First-principles data

Calculations on Ge2S3H2 (R-3) (+0.75% biaxial strain in the (0001) plane) with rev-vdW-DF2 yield a m$_{e}$* of 0.74 m0.
Calculations on C2HgN2 (I-42d) (at 4 GPa) with HSE06+BSE yield a binding energy of the first direct exciton of 1.236 eV, an optical gap (lowest bright exciton) of 5.056 eV and an index of refraction at 589 nm (excitons included) of 1.860. Experiment gives C2HgN2 (tetragonal, I-42d) at ambient pressure a refractive index of 1.645 (at 589 nm, single value for anisotropic crystal).
Calculations on SiO2 (P21/c) with r²SCAN yield a direction-averaged hole mass m$_{h}$ (harmonic mean) of 3.303 m0.
Calculations on Cr$_{2}$SSe$_{2}$ (R$\bar{3}$m, rhombohedral) with r²SCAN+rVV10 yield a total magnetic moment per atom of 1.20 μ_B/atom.
Calculations on K$_{3}$BiAs$_{6}$Se$_{12}$ (P$\bar{3}$, trigonal) with r²SCAN yield a m$_{e}$* of 0.36 m0.
With r²SCAN+D3(BJ), we obtain for MgGeO3 (P21/m) a direction-averaged hole mass m$_{h}$ (harmonic mean) of 3.547 m0.
Calculations on CsErCdTe3 (Cmcm) with BEEF-vdW yield a total magnetic moment per atom of 0.46 μ_B/atom.
Calculations on CrPt$_{7}$ (I4/mmm, tetragonal) with SevenNet-l3i5 (machine-learned potential) yield an atomic volume of 15.4 A^3/atom.